## BAs [F-43m], under a constant hydrostatic tension of 2 GPa, in tension along [100], other stresses relaxed, stress and strain counted from the hydrostatic state
r2SCAN results
H(ε = 15%) − H(ε = 0) in tension: 232.8 meV per atom
H(ε = 17.5%) − H(ε = 0) in tension: 310.6 meV per atom
H(ε = 20%) − H(ε = 0) in tension: 396.8 meV per atom
H(ε = 22.5%) − H(ε = 0) in tension: 490.3 meV per atom
H(ε = 25%) − H(ε = 0) in tension: 589.3 meV per atom
H(ε = 27.5%) − H(ε = 0) in tension: 692.2 meV per atom